Computed values

Crystal	Symmetry	System	Method	E_surf [J m-2]
Ca₂VN₃(010) surface	C2/c, monoclinic	2 Ca termination above 2 N	r²SCAN	0.9
ZnGaON	Pmc21	(110) surface, ending in ZnGaON over ZnGaON	r²SCAN	1.6
CuHg₂GaSe₄(101) surface	I-42m, tetragonal	half a layer of Cu termination above Se	r2SCAN+rVV10	0.4
Ti3MoC4	R-3m	(0001) surface, ending in half a plane of Mo over C	r²SCAN	3.5
Y₅Co₅Ga(011) surface	Cmcm, orthorhombic	Y termination above YCo₂	r²SCAN	1.2
Sc₄SbTe₃(101) surface	I4/mmm, tetragonal	half a layer of ScTe termination above ScTe and ScSb	r2SCAN+rVV10	0.8
BeB₂C₂(231) surface	Pmmn, orthorhombic	BeB₄ termination above BeC₄ and BeB₄	r²SCAN	2.6
Ba₂MgB₂S₆(001) surface	C2/m, monoclinic	Ba termination above 2 S	r²SCAN	0.2
Ga4GeSb2Te	I-42m	(001) surface, ending in half a plane of Sb over 2 Ga	r2SCAN+rVV10	0.9
TlPrTe₂(0001) surface	R-3m, rhombohedral	half a layer of Tl termination above Te	r2SCAN+rVV10	0.3
FeNi(001) surface	C2/m, monoclinic	Fe termination above Ni	r²SCAN	2.5
Ba₂CaWN₄(101) surface	Fddd, orthorhombic	Ba termination above Ca	r²SCAN	0.7
Bi₃TaO₇(110) surface	C222₁, orthorhombic	half a layer of O termination above Bi, Bi, half a layer of O and O	r²SCAN	0.5
Ca3AgAl3Ge2	P-62m	(10-10) surface, ending in Ca over Ge	r²SCAN	1.0
ScVP(100) surface	P4/nmm, tetragonal	ScVP termination above ScVP	r²SCAN	2.1
rock-salt MgSe	Fm-3m	(210) surface, ending in MgSe over MgSe	r²SCAN	0.6
Ti₄Al₂CN(10-10) surface	P-3m1, trigonal	Al (out of Ti₂Al) termination above 2 Ti (out of Ti₂Al) and CN	r²SCAN	1.9
C15 ScIr₂(110) surface	Fd-3m, cubic	half a layer of Ir termination above ScIr	r²SCAN	2.3
SiP2O7	P63/m	(11-20) surface, ending in half a plane of O over half a plane of O and O	r²SCAN	0.9
rhombohedral iron(III) fluoride(01-12) surface	-	half a layer of F termination above F and Fe	r2SCAN+U	0.7
BiMnGaO₅(001) surface	Pbam, orthorhombic	half a layer of Bi₂O₂ termination above MnO₂	r2SCAN+U	0.9
Ca₃Ag₃Al(100) surface	C2/m, monoclinic	Ca termination above Ag	r²SCAN	0.8
Np₂Co₂In(100) surface	P4/mbm, tetragonal	half a layer of In termination above Co	r²SCAN	1.4
YCr₄Al₈(110) surface	I4/mmm, tetragonal	half a layer of Cr termination above 2 Al	r²SCAN	1.8